First-principles data

r²SCAN+rVV10 gives an S atom (bonded to 4 W of the surface) of reacted SOCl2 (split into S (on W), O (on W) and 2 × Cl (on W)) on clean (110) surface of tungsten (at a coverage of 0.88/nm²) (remark: other products may be lower) a closest S–W contact distance to the surface of 2.39 Å, a distance from S to the farthest surface W atom bonded to it of 2.78 Å and a vertical offset Δz from the highest non-H atom of the pre-adsorption surface of 1.7 Å.